Simulation summary

According to DFT-PBEsol, V2NbWO8 in Imm2 has a magnetization M of 0.34 μB per atom. At the DFT-r2SCAN level, RhCo in C2/m shows a magnetization M of 1.35 μB per atom. According to DFT-PBE, a (1 1 0)-oriented B2 HfCo surface (11.0 Å slab) (remark: not the ground state) has a magnetization M of 0.20 μB per atom. According to DFT-PBEsol, a (1 0 0)-oriented PdNi₅ surface in No. 12 (7.5 Å slab) has a magnetization M of 0.64 μB per atom.